* low kalsilite (KAlSiO4): PBEsol hole mass (harmonic mean over directions) 1.959 m_e
* SnTaVS6, sheet: r2SCAN calculated band gap 0.00 eV
* Hf2CSi (space group No. 59): r2SCAN lattice constant a 3.260 Å, lattice constant b 5.113 Å, lattice constant c 7.518 Å, density 10.52 g/cm³, mean distance to the nearest neighbour 2.346 Å, shortest distance from Hf to its first shell of neighbours 2.259 Å
* cubic SrF2 (space group Fm-3m), +2% biaxial strain in the (110) plane: PET-OMat-S (machine-learned potential) (remark: without LO-TO splitting) top optical phonon 268 cm-1; vs experiment: unstrained SrF2 (fluorite, Fm-3m): highest zone-centre phonon 383 cm⁻¹ (300 K)